{"compound": "NiPdZn10", "space_group": "Imm2", "method": "WC", "remark": "doubtful: it includes the strain energy of another functional's geometry", "mixing enthalpy with respect to P6̄2m PdZn₅ and P6̄2m NiZn₅ [meV per atom]": 1.419}